First-principles data

| Compound | Space group | Case | experiment | Functional | Remark | Result |
|---|---|---|---|---|---|---|
| β-Si3N4(0001) with 6.0 OH and 6.0 NH per nm² | - | ordered monolayer of the aminosilane C14H16F17NSi (O-H* + R-SiMe2(NMe2) → O-SiMe2R* + HNMe2, R = 1H,1H,2H,2H-perfluorodecyl), 2 molecules per nm², 1 per cell | - | rev-vdW-DF2 | - | number of gauche defects in the tails 0 per cell; average number of bonds between adsorbate and surface, Nb 1 per molecule; adsorbate–surface Si–O bond length 1.68 Å |
| rutile (titania) | - | Ti-site Al (Al(Ti)), charge 0, spin 1/2, about C1 symmetry, nucleus: O with 3 Ti at 1.95 to 1.96 Å, 2.73 Å from the atom with the most spin, mean of 2 alike | - | hybrid DFT (HSE06) | - | smallest-magnitude principal value of the ¹⁷O hyperfine tensor 0.29 MHz; principal component of A(¹⁷O) with the second-largest magnitude 0.39 MHz; ¹⁷O A-tensor eigenvalue of largest magnitude -10.1 MHz; core-polarisation term of the isotropic ¹⁷O HFCC 2.77 MHz |
| methylated amorphous SiO2 (a model of SiOCH), with 2.8 Si-CH3 and 1.4 OH per nm² | - | reaction [CHO2]* + Ru(tmm)(CO)3 → [CHO2]Ru(tmm)(CO)2* + CO (Ru(tmm)(CO)3 = tricarbonyl(trimethylenemethane)ruthenium) at a full inhibitor layer of HCOOH (bound by HCOOH + OH* → CHO2* + H2O; 1.4 per nm²), less one molecule per cell,, 1.45 nm² cell | - | HSE06-D3(BJ)//r²SCAN+rVV10 | not checked against measurements; from a constrained structure, not a true saddle; one patch of a glass that a learned potential made; the slab may have a lower form | ΔE‡ relative to the separated reactants 1.39 eV; activation barrier relative to the adsorbed state 1.98 eV |
| amorphous In2O3 (a-In2O3) | - | In atom (neighbours O at 2.07, 2.07, 2.15, 2.15 and 2.29 Å; nearest metal In at 3.24 Å; 2.43 Å from the defect) at an O vacancy (charge +2; the missing O was bonded to 3 In; nearest metals In at 2.4 Å, In at 2.6 Å, In at 2.8 Å, In at 3.8 Å and In at 3.9 Å) | - | r²SCAN ΔSCF | not checked against measurements; a learned potential made the glass; without the cell's charged background, about 0.2 eV higher per unit of positive charge | In 3d core-level binding energy shift relative to the In average in the defect-free film 0.31 eV |
| amorphous InGaZnO4 (a-InGaZnO4) | - | In atom (neighbours O at 2.00, 2.01, 2.03 and 2.09 Å; nearest metal Zn at 3.04 Å; 1.96 Å from the defect) at an O vacancy (charge +2; the missing O was bonded to 2 In and 1 Zn; nearest metals In at 2.0 Å, In at 2.1 Å, Zn at 2.8 Å, Zn at 3.5 Å and Ga at 3.6 Å) | - | LAK ΔSCF on r²SCAN geometries | not checked against measurements; a learned potential made the glass; includes a lasting rearrangement of the glass; without the cell's charged background, about 0.2 eV higher per unit of positive charge | In 3d core-level binding energy shift relative to the In average in the defect-free film 0.39 eV |
| gas-phase dissociative electron attachment e⁻ + GaMeF2 → GaMeF + F⁻ | - | - | - | r²SCAN-D4//ωB97X-D3(BJ) | not checked against measurements | thermodynamic energy threshold E_thr at 0 K 2.12 eV |
| vacancy-compensated Ga-doped Pca2₁ Hf0.5Zr0.5O2, Ga on 6.25% of cation sites and vacancies on 1.56% of O sites | - | (001)-oriented film at -2% epitaxial strain, biaxial, one Hf15Zr15Ga2O63 special quasirandom structure, uniform switching through the Pbcm phase, oxygen ions passing through the cation planes | - | r²SCAN+rVV10 | this method missed its lab check; real films switch at far lower fields | forward intrinsic coercive field (maximum-slope estimate from the switching path) 14.6 MV/cm; Ec (intrinsic, max. path slope, backward) 13.0 MV/cm |
| titanium mononitride (TiN) | Fm-3m, No. 225 | freestanding NW (wire axis ∥ [111], D = 0.63 nm), wire stoichiometry Ti12N12, 24 atoms in the 1D unit cell, temperature 300 K, axial current flow | - | DFT (r2SCAN) | not checked against measurements; magnetic here, unlike the bulk, perhaps spuriously | Sharvin conductance 2.48 G₀; Sharvin conductance per unit area 0.620 ×10¹⁵ S/m²; (G_bal/A)/(G_bal/A)_bulk 0.471; CRTA conductivity divided by the bulk value at identical τ 0.229; percentage of ballistic conductance carried by majority-spin electrons 40 % |
| gas-phase dissociative electron attachment e⁻ + Si(O)MeF → SiOF⁻ + CH3 | - | - | - | PBE0-D3(BJ)//ωB97X-D3(BJ) | not checked against measurements | thermodynamic energy threshold E_thr at 0 K 0.88 eV |
| [Au(H2O)4]^3+ + C3H3N2^- <=> [Au(C3H4N2)(OH)(H2O)2]^2+ + H2O (aqueous) | - | ligand, in any protonation state: pyrazole | - | DLPNO-CCSD(T)/CBS//B3LYP-D4 plus ωB97M-V/SMD solvation with no outer waters | the same calculation in ωB97M-V/SMD missed its lab check; the method's mean absolute error on like measurements is 9.5 log units | binding constant expressed as log10 K at 25 °C 54.5 |
| Sc adatom on free-standing monolayer 2H-WSe2 | - | - | - | rev-vdW-DF2 | the same atoms are lower as another defect; not checked against measurements | binding energy of the free neutral atom to the sheet (positive if bound) 1.53 eV |
| CsCl-type RuSi | Pm-3m | - | RuSi (phase not stated): formation enthalpy = -84.098 kJ/mol | r²SCAN+rVV10//rev-vdW-DF2 | - | formation energy from the elements -0.7 eV atom⁻¹ |
| zinc at the (001) twist boundary (Σ5) of fcc copper | - | solute in place of Cu, solute density per area 1.56 nm⁻² | - | r²SCAN + Landauer transport | this method missed its lab check on pure metals' clean boundaries; may not be converged | solute contribution to the specific grain boundary resistance 0 fΩ m²; RA 0.158 fΩ m²; average electron reflection coefficient 14.9 %; Landauer conductance per unit area 0.9418 ×10¹⁵ S/m² |
| shorted TiC/BaTiO3/TiC ferroelectric capacitor (tetragonal P4mm film, all layers (001)-oriented) | - | 16 cation planes thick, ending in TiO2 below and BaO above, rock-salt TiC strained to fit the film, abrupt single-domain model, polarized away from the top interface, planes counted from the interface that the polarization points away from | - | r²SCAN+rVV10 | not checked against measurements; the electrode is strained by up to 8.2% | out-of-plane polar shift between the cation and anion sublattices at cation layer 7 0.13 Å; out-of-plane polar shift between the cation and anion sublattices at cation layer 8 0.14 Å; out-of-plane polar shift between the cation and anion sublattices at cation layer 9 0.12 Å; out-of-plane polar shift between the cation and anion sublattices at cation layer 10 0.14 Å; out-of-plane polar shift between the cation and anion sublattices at cation layer 11 0.12 Å; out-of-plane polar shift between the cation and anion sublattices at cation layer 12 0.13 Å |
| amorphous mixed oxide of indium, gallium and zinc in the atomic proportions 1:1:2 | - | O atom (neighbours Zn at 1.88 Å (which has 3 O), Zn at 2.02 Å (4 O), In at 2.18 Å (5 O), Zn at 2.19 Å (4 O); 2.6 Å from the defect) at an O vacancy (charge +1; the missing O was bonded to 2 In and 2 Zn; nearest metals In at 2.0 Å, Zn at 2.0 Å, In at 2.5 Å, Zn at 2.6 Å and Zn at 3.5 Å) | - | LAK on r²SCAN geometries | a learned potential made the glass; this form is never the stable one in HSE06 | s-orbital spin population in the atom's PAW sphere 0.003 electrons; np↑ − np↓ within the atomic PAW sphere 0.042 electrons |
| OH-terminated α-Al2O3(0001) with 15.3 bridging OH nm⁻² | - | band of the O-H stretch of OH bonded to two Al (the higher in wavenumber of 2 such; 3 modes per cell) at the reacting site before the step O-H* + MoCl5 → O-MoCl4* + HCl, 1.4 nm² per periodic cell | - | DFT-PBEsol | not checked against measurements; rough, from few k-points | IR intensity per cell summed over both in-plane directions 14 km/mol |
| lithium metatantalate (LiTaO3) | R3c, No. 161 | LiNbO3 structure, under uniaxial tensile stress along [10-10] | - | DFT-PBEsol | - | tensile Cauchy stress σ at a strain of 10% 12.8 GPa; tensile Cauchy stress σ at a strain of 12.5% 11.0 GPa |
| diamond cubic Si | Fd-3m | Sn on Si's site next to interstitial C, charge +1, spin 1/2, about Cs symmetry, nucleus: Si with 4 Si at 2.31 to 2.36 Å, 3.39 Å from the atom with the most spin, mean of 2 alike | - | PBEsol on HSE06 geometries | sensitive to the k-mesh | Voronoi spin population of the atom 0.015 electrons |
| InGaZnO4 (R3m) with Nb on 6.25% of the Ga sites (7.7×10²⁰ cm⁻³) | - | crystal with Ga and Zn in separate layers, periodic array of neutral dopants, at the undoped r2SCAN lattice, site symmetry m, no spin-orbit coupling | - | TASK on r²SCAN geometries | the same calculation in HSE06 missed its lab check; another form is close in energy, and other methods may prefer it | cc component of the optical mass tensor for undoped host bands rigidly filled to the same electron density 0.414 m_e; conductivity effective mass perpendicular to c (pristine host, rigid-band model, same electron density) 0.396 m_e |
| HfCp2Me2 adsorbed on W(110), with half a layer of O in threefold hollows (2×1) | - | coverage 0.88 per nm², intact | - | rev-vdW-DF2 | at best metastable, as a reacted form is lower in r2SCAN+rVV10 | length of the shortest adsorbate-to-surface C-W bond 2.33 Å |
| CH3C(CH2)CH3 adsorbed on the Ru (10-15) facet | - | - | - | detailed balance with unit sticking on r²SCAN+rVV10//rev-vdW-DF2 | the same calculation in rev-vdW-DF2 missed its lab check on binding energies | desorption rate constant at 200 °C, log10(k/s⁻¹) -5.1; desorption rate constant at 300 °C, log10(k/s⁻¹) -1.2; desorption rate constant at 400 °C, log10(k/s⁻¹) 1.4 |
| ZrB2 | P6/mmm | Ni migration by the interstitial mechanism | - | optB86b-vdW on r²SCAN geometries | not checked against measurements; may not be converged with the cell's size | highest saddle-point energy along the Ni diffusion path relative to bulk Ni 7.29 eV |
| bare Mo(110) slab | - | butyltrihydroxysilane adsorbed, 10 Pa gas pressure, 1.12 nm² cell | - | transition-state theory on optB88-vdW//r²SCAN+rVV10 | not checked against measurements | log10 θeq of the intact molecule at 250 °C, neglecting reactions -0.3 |
| amorphous mixed oxide of indium, gallium and zinc in the atomic proportions 1:1:4 | - | In atom (neighbours O at 2.05, 2.10, 2.15, 2.18 and 2.26 Å; nearest metal Zn at 3.06 Å; 5.45 Å from the defect) at an O vacancy (charge +1; the missing O was bonded to 3 Zn; nearest metals Zn at 1.9 Å, Zn at 1.9 Å, Zn at 2.5 Å, Zn at 3.0 Å and Zn at 3.0 Å) | - | LAK on r²SCAN geometries | a learned potential made the glass; it may ionize in a larger cell; this form is never the stable one in HSE06 | s-orbital spin population in the atom's PAW sphere 0.004 electrons; np↑ − np↓ within the atomic PAW sphere 0.002 electrons; d spin density integrated over the atom's PAW sphere 0.000 electrons |
| gas-phase reaction InH2(NMe2) → InH3 + MeN=CH2 | - | - | - | PBE0-D3(BJ) | not checked against measurements | heat of reaction at 298 K (ΔH, negative if exothermic) 120.8 kJ/mol; reaction entropy at 298 K and 1 bar 151 J/(mol K) |
| SiHCl3 adsorbed on the Si-terminated Mo3Si(110) surface | - | - | - | rev-vdW-DF2 | - | d(H_ads–Mo_surf), shortest 2.08 Å; Cl–Si bond length in the adsorbate 2.04 Å; Si–H bond length in the adsorbate 1.50 Å |
| Al-doped wurtzite Ga0.75Sc0.25N with Al on 8.33% of cation sites | - | stress-free, Ga32Sc12Al4N48 SQS supercell, one configuration | - | r²SCAN+rVV10 | not checked against measurements | open-circuit LA velocity along c, vL^D 7.50 km/s |
| boron nitride (BN) | F-43m, No. 216 | N vacancy defect (Vac(N)), charge 0, spin 1/2, about D2d symmetry, nucleus: N with 4 B at 1.56 to 1.60 Å, 1.6 Å from the atom with the most spin, mean of 4 alike | - | PBEsol on HSE06 geometries | - | ¹⁴N Fermi contact hyperfine constant -1.20 MHz; ¹⁴N anisotropic hyperfine constant b (A∥ = a + 2b) 0.32 MHz; ¹⁴N NQCC 0.49 MHz; Voronoi spin population of the atom 0.001 electrons |
| Si-terminated Mo5Si3(110) with an adlayer of Mo atoms | - | slab cell with a surface area of 1.01 nm² | - | r²SCAN+rVV10//rev-vdW-DF2 | not checked against measurements | E_form per adsorbate (mean, 1.0 nm⁻², μ_Mo = bulk Mo) 1.60 eV; E_form per adsorbate (mean, 14.9 nm⁻², μ_Mo = bulk Mo) 0.58 eV; E_form per adsorbate (mean, 17.9 nm⁻², μ_Mo = bulk Mo) 0.77 eV |
| gas-phase reaction [Cd(OH)2]2 → 2 Cd(OH)2 | - | - | - | a collision-limit estimate on CCSD(T)//PBE0-D3(BJ) | not checked against measurements; a structure keeps a stray imaginary mode | upper limit of log10 k∞ (k∞ in s⁻¹) at 200 °C 1.7; upper limit of log10 k∞ (k∞ in s⁻¹) at 300 °C 4.5; upper limit of log10 k∞ (k∞ in s⁻¹) at 400 °C 6.5 |
| reaction Ni(Cp)* → Ni* + (Cp)* on Ni/Si-terminated NiSi(111) | - | - | - | harmonic transition-state theory on RPBE//rev-vdW-DF2 | - | decadic logarithm of the forward rate coefficient in s⁻¹ at 200 °C -0.3; decadic logarithm of the forward rate coefficient in s⁻¹ at 300 °C 2.0; decadic logarithm of the forward rate coefficient in s⁻¹ at 400 °C 3.6; log10 of the reverse rate constant in s⁻¹ at 300 °C, per site at unit coverages 3.2 |
| dissociative ionization of gas-phase GeF4(OH2) by electron impact to give GeF3(OH2)⁺ + F + 2e⁻ | - | - | - | PBE0-D3(BJ)//ωB97X-D3(BJ) | not checked against measurements | thermodynamic energy threshold E_thr at 0 K 12.78 eV |